Computed values

Sr$_{2}$Ni(SeO$_{3}$)$_{3}$ (space group No. 2); r2SCAN+U; ratio of bulk to shear moduli (K/G): 1.96; v$_{l}$: 4.25 km/s; shear wave velocity: 2.34 km/s; mean sound speed: 2.61 km/s; Debye temperature θ$_{D}$: 315 K; minimum lattice thermal conductivity κ$_{min}$: 0.82 W m⁻¹ K⁻¹